First-principles data

With BEEF-vdW on rev-vdW-DF2 geometries, we obtain for an ordered monolayer of the alkyne C10H18 (R-C≡CH → RCC* + ½ H2, R = octyl) on clean Co(0001) (coverage 5.44 molecules nm⁻², 2 per surface cell) (remark: not checked against measurements; uncertain by about 0.2 μB) a change in the ferromagnetic slab's spin moment on coating of -1.0 μB per molecule.